Calculated properties

Formula	Space group	Functional	Volume per atom [Å3/atom]
La₅Te₄I	#166	r²SCAN+rVV10	34
Zr₂(PO₄)₂(SO₄) (zirconium phosphate sulfate)	#7	r²SCAN+rVV10	14
CrPtAl	#194	r²SCAN	15
ordered AlSb₀.₅P₀.₅	#115	HSEsol	24